First-principles data

compound & case & theory & remark & result \\
\hline
non-crystalline InGaZnO4 formed by cooling at 3 kelvin per picosecond & O atom (bonded to 3 In and 1 Ga; 2.59 Å from the defect) at an O vacancy holding one H (charge -1; as H on metal; the missing O was bonded to 2 In and 1 Zn; nearest metals Zn at 1.4 Å, Ga at 1.5 Å, In at 2.4 Å, Zn at 2.9 Å and Zn at 3.5 Å) & r2SCAN & such values missed their lab check; a learned potential made the glass; metals trap two of the electrons, and in HSE06 such forms are almost never as stable as charge +1 & ¹⁷O quadrupolar coupling constant C_Q -2.18 MHz; EFG tensor asymmetry 0.57 \\
amorphous gallium-zinc oxide (2:1 Ga:Zn) & O atom (bonded to 2 Ga and 1 Zn at 1.80 to 1.99 Å), no defects, quench #2 & LAK on r2SCAN geometries & such values missed their lab check; a learned potential made the glass & ¹⁷O quadrupolar coupling constant C_Q 5.90 MHz \\